PBEsol predicts that the (1 1 1) surface plane of AuCu3-type YbSn3 (t_film = 8.0 Å) has a work function of 3.9 eV.